Computed values

rock-salt YAs
functional: r²SCAN
enthalpy of formation: -1.8 eV atom⁻¹
experiment: formation enthalpy -77.4 kcal/mol (NaCl structure)

Cu2CdGeTe2Se2 (#42)
functional: r2SCAN+rVV10
enthalpy of formation: -0.3 eV atom⁻¹

Zr2Ti2C3 (C2/m)
functional: r²SCAN
enthalpy of formation: -0.9 eV atom⁻¹

Fe2IrGa (#216)
functional: r²SCAN
enthalpy of formation: -0.3 eV atom⁻¹

Ag3HfTe4 (#215)
functional: r²SCAN
enthalpy of formation: -0.4 eV atom⁻¹

N-Nb2O5
functional: r2SCAN+rVV10
enthalpy of formation: -2.9 eV atom⁻¹
experiment: Nb2O5 (phase not stated): formation enthalpy -1905.8 kJ/mol

LaAgHg5 (#123)
functional: r²SCAN
enthalpy of formation: -0.3 eV atom⁻¹

LiMnCl3 (#12)
functional: r²SCAN
enthalpy of formation: -1.8 eV atom⁻¹

Ga4Te (I4/m)
functional: GGA-PBEsol
enthalpy of formation: 0.0 eV atom⁻¹

Ba3Gd2O7 (#139)
functional: r²SCAN
enthalpy of formation: -2.9 eV atom⁻¹

InTi4N3 (#194)
functional: r²SCAN
enthalpy of formation: -1.6 eV atom⁻¹

LaRh3Zn2 (#191)
functional: r²SCAN
enthalpy of formation: -0.6 eV atom⁻¹